First-principles data

crystal & system & method & remark & result \\
\hline
an O vacancy in a stack of monoclinic HfO2(001) between TiN(111) electrodes & 0.9 Å from the electrode's outer plane at interface 2, at a site bonded to 1 Hf + 3 Ti, 6.3×10¹³ per cm² & LAK & one site in one model & defect-to-electrode electron transfer (Bader charge analysis) 0.78 \\
F_O in orthorhombic Hf$_{0.5}$Zr$_{0.5}$O$_2$ between TiN(111) electrodes with 5.6 extra O per nm² & site bound to 2 Hf and 1 Zr in the o-Hf$_{0.5}$Zr$_{0.5}$O$_2$ layer, 3.8 Å away from the electrode's terminating plane at interface 1, defect density 6.3 × 10¹³ cm⁻² & r²SCAN & one site in one model & defect-to-electrode electron transfer (Bader charge analysis) 0.31; charge state of the F atom by Bader charge partitioning -0.81 e; shortest interatomic distance from the F atom to a bonded neighbor, Hf 2.08 Å \\